Calculated properties

| compound | symmetry | system | method | remark | result |
|---|---|---|---|---|---|
| Ni₄Au₂Sn₇(0 0 1) surface | C2/m, No. 12 | d_slab = 8.2 Å | vdW-DF2 | - | theoretical band-gap energy 0.00 eV |
| Sc3Zr3MnSb2 | P-62m | neutral Sb vacancy, 27-atom cell, from the pure elements | DFT-HSE06 | doubtful: it includes the strain energy of another functional's geometry | energy of formation 3.87 eV |
| MgZr₃Co₄ | C2/m, No. 12 | - | DFT-r2SCAN | - | magnetic moment per atom 0.30 μB per atom |
| MgFe2 | P63/mmc | (10-10) surface, 8.3 Å film | PET-OMat-S (machine-learned potential) | - | surface energy per unit area 1.45 J m-2 |
| Ni₃In₂Se₂ | R-3m, No. 166 | - | optB86b-vdW | - | average DOS within approximately ±0.4 eV of the Fermi level 0.518 states/eV per atom |
| LaNi₂Al₃ | P6/mmm, No. 191 | neutral antisite aluminum on the nickel sublattice (AlNi), relative to the pure elements, supercell of 54 atoms | DFT-HSE06 | doubtful: it includes the strain energy of another functional's geometry | energy of formation 0.23 eV |
| CrAl(1 1 0) surface | Imma, No. 74 | d_slab = 8.6 Å | TASK | doubtful | theoretical band-gap energy 0.00 eV |
| LiBa₃Ta₂O₉ | P-3m1, No. 164 | - | DFT-HSE06 | - | average DOS within approximately ±0.4 eV of the Fermi level 0.507 states/eV per atom |
| TaSn₂SSe₅ | Cm, No. 8 | neutral fluorine in an interstitial position (Fᵢ), relative to the pure elements, supercell of 27 atoms | r²SCAN+D3(BJ) | - | energy of formation -1.69 eV |
| Mg₄NiCu₂ | R-3m, No. 166 | - | OFR2 | - | theoretical band-gap energy 0.00 eV |
| CaLa₂CBi | P4/mmm, No. 123 | neutral bismuth vacancy (VBi), relative to the pure elements, supercell of 30 atoms | DFT-r2SCAN | - | energy of formation 4.34 eV |
| SrCuScN | P4/nmm | - | r²SCAN+D3(BJ)-ATM+SOC | - | average DOS within approximately ±0.4 eV of the Fermi level 0.346 states/eV per atom |
| MnAu₂Ag₆(0 0 1) surface | C2/m, No. 12 | d_slab = 12.1 Å | HLE17 | - | magnetic moment per atom 0.51 μB per atom |
| YAuCuSi₂ | - | (100) film, approx. thickness 10 Å, Cd instead of the outermost Au | DFT-PBEsol | - | workfunction 4.41 eV |
| Gd₂Si₂O₇ | C2/m, No. 12 | neutral hydrogen in an interstitial position (Hᵢ), 33-atom simulation cell | DFT-r2SCAN | doubtful | total magnetization of the cell 41.49 μ_B; maximum site-projected spin moment 6.866 μ_B |
| Rb₂NaRuF₆(1 1 0) surface | Fm-3m, No. 225 | d_slab = 12.0 Å | DFT-HSE06 | - | CBM depth below vacuum 3.44 eV |